Calculated properties

When the reaction RuOF4(g) + 2 N2H4(g) → Ru(s) + NHNH(g) + N2(g) + H2O(g) + 4 HF(g) is calculated with CCSD(T) with measured sublimation enthalpies, the enthalpy of reaction at 298 K is -6.42 eV.

When the reaction Rh(acac)(cod)(g) + 53/2 O3(g) → Rh(s) + 13 CO2(g) + 7 H2(g) + 53/2 O2(g) + 5/2 H2O(g) (acac: acetylacetonate, cod: 1,5-cyclooctadiene) is calculated with CCSD(T) with measured sublimation enthalpies, the enthalpy of reaction at 298 K is -95.96 eV.

We ran ωB97M(2) with measured sublimation enthalpies on the reaction Ir(CH2CHCHCH2)Cp(g) + 15/2 chd(g) → Ir(s) + 17/2 C6H6(g) + 4 H2(g) + 3 CH4(g) (chd: 1,3-cyclohexadiene) (remark: the same calculation in ωB97M-V missed its lab check) and found that its enthalpy of reaction at 298 K is -5.52 eV.

We ran ωB97M-V with measured sublimation enthalpies and rev-vdW-DF2's formation energy of the solid on the reaction Ni(CH2CHCH2)Cp(g) + 2/3 Si3H8(g) → NiSi2(s) + 4 C2H2(g) + 11/3 H2(g) (remark: this method missed its lab check) and found that its enthalpy of reaction at 298 K is 5.16 eV.

We ran CCSD(T) with measured sublimation enthalpies on the reaction Mo(PhMe)2(g) + 14 H2O2(g) → Mo(s) + 14 CO2(g) + 22 H2(g) and found that its enthalpy of reaction at 298 K is -39.62 eV.

When the reaction TaBr5(g) + 7 SiH2Cl2(g) → TaSi2(s) + 5/2 SiHCl3(g) + 5/2 SiH2Br2(g) + 13/2 HCl(g) is calculated with ωB97M-V with measured sublimation enthalpies and rev-vdW-DF2's formation energy of the solid (remark: this method missed its lab check), the enthalpy of reaction at 298 K is 2.66 eV.

We ran ωB97M-V with measured sublimation enthalpies and rev-vdW-DF2's formation energy of the solid on the reaction TiF4(g) + 5/2 [AlI3]2(g) + 13/2 H2(g) → Al3Ti(s) + 2 AlF2I(g) + 13 HI(g) (remark: this method missed its lab check) and found that its enthalpy of reaction at 298 K is 12.96 eV.